Formula	Symmetry	Functional	Result
monoclinic MnFeAs<sub>4</sub> (manganese iron arsenide)	P2/m, monoclinic	DFT (r2SCAN)	mean Bader charge on manganese atoms 0.79 e; mean Bader charge on iron atoms 0.38 e; mean Bader charge on arsenic atoms -0.29 e
Cu2O(SeO4)	C2/c	r²SCAN+U	mean Bader charge on copper atoms 1.27 e; mean Bader charge on selenium atoms 2.99 e; mean Bader charge on oxygen atoms -1.11 e
monoclinic Tl<sub>2</sub>ZrI<sub>4</sub>Br<sub>2</sub>	C2/m, monoclinic	r²SCAN+rVV10	mean Bader charge on thallium atoms 0.70 e; mean Bader charge on zirconium atoms 2.12 e; mean Bader charge on iodine atoms -0.56 e; mean Bader charge on bromine atoms -0.64 e
orthorhombic La<sub>5</sub>GeBi<sub>2</sub>	Pnma, orthorhombic	r²SCAN+rVV10	mean Bader charge on lanthanum atoms 1.08 e; mean Bader charge on germanium atoms -1.98 e; mean Bader charge on bismuth atoms -1.72 e
rhombohedral Sc<sub>2</sub>BiS (scandium bismuth sulfide)	R3m, rhombohedral	DFT (r2SCAN)	mean Bader charge on scandium atoms 1.52 e; mean Bader charge on bismuth atoms -1.31 e; mean Bader charge on sulfur atoms -1.74 e
orthorhombic ScZr<sub>2</sub>Ni<sub>3</sub>Al<sub>3</sub> intermetallic	Amm2, orthorhombic	DFT (r2SCAN)	mean Bader charge on scandium atoms 1.54 e; mean Bader charge on zirconium atoms 1.48 e; mean Bader charge on nickel atoms -2.38 e; mean Bader charge on aluminum atoms 0.89 e
orthorhombic Ti<sub>6</sub>PtZn<sub>5</sub> intermetallic	Cmmm, orthorhombic	DFT (r2SCAN)	mean Bader charge on titanium atoms 1.09 e; mean Bader charge on platinum atoms -2.08 e; mean Bader charge on zinc atoms -0.89 e
tetragonal Ti<sub>2</sub>Ru<sub>3</sub>Ga intermetallic	P4/mmm, tetragonal	DFT (r2SCAN)	mean Bader charge on titanium atoms 1.46 e; mean Bader charge on ruthenium atoms -1.11 e; mean Bader charge on gallium atoms 0.41 e
orthorhombic Ag<sub>3</sub>TeS<sub>4</sub>	Pmn2<sub>1</sub>, orthorhombic	r²SCAN+rVV10	mean Bader charge on silver atoms 0.46 e; mean Bader charge on tellurium atoms 1.20 e; mean Bader charge on sulfur atoms -0.64 e
cubic Mo<sub>3</sub>Mn<sub>3</sub>N (molybdenum manganese nitride)	Fd-3m, cubic	DFT (r2SCAN)	mean Bader charge on molybdenum atoms 0.49 e; mean Bader charge on manganese atoms 0.04 e; mean Bader charge on nitrogen atoms -1.57 e
tetragonal Sc<sub>5</sub>Ge<sub>2</sub>As	I4/mcm, tetragonal	DFT (r2SCAN)	mean Bader charge on scandium atoms 1.31 e; mean Bader charge on germanium atoms -2.04 e; mean Bader charge on arsenic atoms -2.13 e
Fr2NaSb	P63/mmc	r²SCAN+rVV10	mean Bader charge on francium atoms 0.60 e; mean Bader charge on sodium atoms 0.76 e; mean Bader charge on antimony atoms -1.95 e
orthorhombic RbKPt<sub>2</sub>O<sub>4</sub> (rubidium potassium platinum oxide)	Amm2, orthorhombic	DFT (r2SCAN)	mean Bader charge on rubidium atoms 0.86 e; mean Bader charge on potassium atoms 0.87 e; mean Bader charge on platinum atoms 1.04 e; mean Bader charge on oxygen atoms -0.96 e
rhombohedral Ag<sub>8</sub>OF<sub>6</sub>	R-3, rhombohedral	DFT (r2SCAN)	mean Bader charge on silver atoms 0.67 e; mean Bader charge on oxygen atoms -1.00 e; mean Bader charge on fluorine atoms -0.73 e
PaRh₃H	Pm3̄m, #221	DFT (r2SCAN)	mean Bader charge on protactinium atoms 1.66 e; mean Bader charge on rhodium atoms -0.52 e; mean Bader charge on hydrogen atoms -0.11 e
FeRuAlSi	F-43m	DFT (r2SCAN)	mean Bader charge on iron atoms -0.62 e; mean Bader charge on ruthenium atoms -1.96 e; mean Bader charge on aluminum atoms 2.19 e; mean Bader charge on silicon atoms 0.39 e
tetragonal Zr<sub>3</sub>Rh<sub>2</sub>Ag intermetallic	P4/mmm, tetragonal	DFT (r2SCAN)	mean Bader charge on zirconium atoms 1.50 e; mean Bader charge on rhodium atoms -1.66 e; mean Bader charge on silver atoms -1.20 e
rhombohedral SrMg<sub>2</sub>Zn<sub>9</sub> intermetallic	R-3m, rhombohedral	DFT (r2SCAN)	mean Bader charge on strontium atoms 1.28 e; mean Bader charge on magnesium atoms 1.54 e; mean Bader charge on zinc atoms -0.48 e
tetragonal Sc<sub>3</sub>Ir<sub>2</sub>In intermetallic	P4/mmm, tetragonal	DFT (r2SCAN)	mean Bader charge on scandium atoms 1.56 e; mean Bader charge on iridium atoms -1.83 e; mean Bader charge on indium atoms -1.01 e
tetragonal Ag<sub>2</sub>CuPSe<sub>4</sub>	I-4, tetragonal	DFT (r2SCAN)	mean Bader charge on silver atoms 0.36 e; mean Bader charge on copper atoms 0.44 e; mean Bader charge on phosphorus atoms 0.50 e; mean Bader charge on selenium atoms -0.41 e
trigonal Fr<sub>2</sub>PuCl<sub>6</sub> (francium plutonium chloride)	P-3m1, trigonal	r²SCAN+U	mean Bader charge on francium atoms 0.90 e; mean Bader charge on plutonium atoms 2.29 e; mean Bader charge on chlorine atoms -0.68 e
hexagonal BaMn<sub>3</sub>As<sub>3</sub> (barium manganese arsenide)	P6<sub>3</sub>/m, hexagonal	DFT (r2SCAN)	mean Bader charge on barium atoms 1.39 e; mean Bader charge on manganese atoms 0.63 e; mean Bader charge on arsenic atoms -1.09 e
orthorhombic MgAlON	Pca2<sub>1</sub>, orthorhombic	DFT (r2SCAN)	mean Bader charge on magnesium atoms 1.72 e; mean Bader charge on aluminum atoms 2.50 e; mean Bader charge on oxygen atoms -1.75 e; mean Bader charge on nitrogen atoms -2.47 e
tetragonal La<sub>2</sub>Pt<sub>2</sub>Sn intermetallic	P4/mbm, tetragonal	DFT (r2SCAN)	mean Bader charge on lanthanum atoms 1.55 e; mean Bader charge on platinum atoms -1.36 e; mean Bader charge on tin atoms -0.38 e